Simulation summary

| compound | space group | system | measured | functional | result |
|---|---|---|---|---|---|
| LaUN$_{2}$ | R$\bar{3}$m | - | - | DFT-r2SCAN | density 10.31 g/cm³; energy above competing phases -7 meV/atom; cohesive energy 6.33 eV/atom; states at Fermi level 0.43 per eV per atom |
| KFe(CN)$_{3}$ | R$\bar{3}$m | element: Fe | - | r2SCAN, calibrated | isomer shift of ⁵⁷Fe 0.10 mm/s |
| Cs2KAuF6 | P4/mmm | - | - | DFT-HSE06 | calculated band gap 2.31 eV |
| FeInO$_{2}$(OH)$_{2}$ | Cc | - | - | DFT-r2SCAN | calculated band gap 1.91 eV |
| TiMnAs2 | P-3m1 | - | - | DFT-r2SCAN | magnetic moment 1.05 μB per atom |
| NbO$_{2}$Cl (niobium dioxychloride) | I4 | ISPIN = 1 | - | r2SCAN+rVV10 | calculated least direct gap 3.06 eV |
| AgNO2 | Imm2 | - | density 4453 kg/m³ (298 K) | optB86b-vdW | density 4.74 g/cm³; energy above competing phases 88 meV/atom |
| LiCuB2Se4 | I-4 | - | - | r2SCANh | calculated least direct gap 2.58 eV; density 4.94 g/cm³ |
| BaHf2VN5 | Immm | - | - | DFT-r2SCAN | calculated band gap 0.00 eV |
| LaPdAuInSb | P4/nmm | - | - | DFT-r2SCAN | volume 23.4 Å³ per atom |
| Cu$_{2}$HgSI$_{2}$ | Cmc2$_{1}$ | - | - | HSEsol | magnetic moment 0.00 μB per atom |
| Ba$_{3}$FeTa$_{2}$O$_{9}$ | P$\bar{3}$m1 | - | - | r2SCAN+U | magnetic moment 0.00 μB per atom |
| CoVO4 | I41md | - | - | r2SCAN+U | magnetic moment 0.00 μB per atom |
| LaAcCl$_{6}$ | P$\bar{3}$ | - | - | DFT-HSE06 | calculated least direct gap 5.99 eV |
| ZrNi$_{4}$As$_{2}$ | P4$_{2}$/mnm | - | - | DFT-r2SCAN | calculated band gap 0.00 eV |
| YbThB$_{4}$C$_{4}$ | P4/m | - | - | DFT-r2SCAN | volume 10.8 Å³ per atom |
| HgAsP | R3 | - | - | r2SCAN+rVV10 | formation energy 0.13 eV per atom |
| GdMg$_{5}$Pt$_{2}$ | Immm | - | - | DFT-r2SCAN | calculated band gap 0.00 eV |
| In2Te3 | R3m | - | In2Te3 (α, F-43m): band gap 1.1 eV (298 K) | r2SCAN+rVV10 | calculated band gap 0.76 eV |
| MgZnTi2O6 | R3 | - | - | DFT-r2SCAN | volume 10.3 Å³ per atom |
| GdCuW$_{2}$O$_{8}$ | P2/c | - | - | r2SCAN+U | formation energy -2.38 eV per atom |
| LiV$_{2}$O$_{4}$ | Imma | - | - | r2SCAN+U | magnetic moment 0.00 μB per atom |
| Pb$_{3}$(CO$_{3}$)$_{2}$F$_{2}$ | C2/m | - | - | r2SCAN+rVV10 | magnetic moment 0.00 μB per atom |
| V2FeB6 | P6/mmm | no spin | - | DFT-PBE | density 5.40 g/cm³; cohesive energy 6.44 eV/atom; states at Fermi level 0.39 per eV per atom |
| Y3Fe2Al3O12 | Ia-3d | compare: mixture | - | DFT-PBEsol | volume in PBEsol 11.21 Å³ per atom; formation energy in PBEsol -2.838 eV per atom; largest moment on an atom in PBEsol 3.81 μB |
| LiMnCrCl$_{6}$ | R3 | - | - | DFT-r2SCAN | bipolar splitting 0.55 eV |
| Li4BaS3 | I-42m | - | - | DFT-HSE06 | calculated least direct gap 3.72 eV |
| Cs$_{2}$MgSn$_{2}$Sb$_{4}$ | Ibam | - | - | DFT-PBE | volume 42.0 Å³ per atom |
| Co$_{2}$VO$_{4}$ | Cm | - | - | r2SCAN+U | formation energy -1.75 eV per atom |
| CaMg3CdTe5 | P1 | - | - | HSEsol | magnetic moment 0.00 μB per atom |
| TlTaO$_{2}$I$_{2}$ | P4/mmm | - | - | DFT-HSE06 | calculated least direct gap 2.44 eV |
| Tl$_{2}$(BF$_{4}$)F | I$\bar{4}$2m | - | - | DFT-r2SCAN | magnetic moment 0.00 μB per atom |